Calculated properties

## (101) surface of α-cristobalite SiO2 with 4.9 Q³ silanols/nm², band of the O-H stretch of hydrogen-bonded OH bonded to Si (2 modes per cell) at the reacting site before the step Hf-O-H* + GaMe3 → Hf-O-GaMe2* + CH4 (earlier: HfCl4 binds at O-H and loses Cl as HCl, then H2O replaces the grafted group's Cl with OH, releasing HCl (three times)), in-plane cell area of 1.6 nm²
rev-vdW-DF2 results
mean length of the bonds involved in the stretch: 0.995 Å